Simulation summary

r2SCAN predicts that Cu4 Se4 V1 (space group P-43m, cubic) has a ρ_calc of 5.94 g/cm3, a formation energy ΔEcp relative to the most competing phases of 122 meV atom⁻¹, a cohesive energy (E_coh) of 3.76 eV/atom and a total DOS at the Fermi energy of 0.25 per eV per atom.
r2SCAN gives B1 Li3 O8 P2 (space group P-1, triclinic) a calculated Eg (direct) of 7.09 eV.
r2SCAN predicts that H8 Hf3 Nb1 (space group Pm-3m, cubic) has an average volume per atom of 8 Å3/atom.
r²SCAN+rVV10 predicts that Ge1 S6 W2 (space group C2, monoclinic) has a ρ_calc of 5.78 g/cm3, a formation energy ΔEcp relative to the most competing phases of 7 meV atom⁻¹ and a cohesive energy (E_coh) of 5.11 eV/atom.